formula  space group  system  functional  result
orthorhombic BaO₂STi  #25  (010) in-plane biaxial strain of -1.6%  DFT-PBE  energy relative to the unstrained cell 5.186 meV/atom; mean in-plane stress, positive in tension -2.840 GPa
tetragonal hafnium zirconium oxide (HfZr₄O₁₀)  #139  -  SevenNet-l3i5+D3(BJ) (machine-learned potential)  shear modulus (Hill average) 93.88 GPa; Young's modulus (Hill average) 249.2 GPa; elastic constant C11 357.3 GPa; elastic constant C12 227.5 GPa; elastic constant C13 134.3 GPa; elastic constant C33 455.7 GPa
rhombohedral scandium gallium aluminum oxide (ScGaAl₂O₆)  #146  -  SevenNet-0 (machine-learned potential)  lowest optical phonon at the zone centre (negative if imaginary) 182.6 cm⁻¹
Hf2Ti2CrN5  Imm2  -  DFT-PBEsol  net moment 0.23 μB/atom